rhombohedral B4 Cd3 O12 Zn3 (space group #146) | r2SCAN | Cd 4d orbital occupancy per atom: 9.9 | occupied Cd 4d band center relative to the valence band maximum: -6.57 eV | Zn 3d orbital occupancy per atom: 9.9 | occupied Zn 3d band center relative to the valence band maximum: -4.28 eV | B 2p orbital occupancy per atom: 1.0 | occupied B 2p band center relative to the valence band maximum: -4.61 eV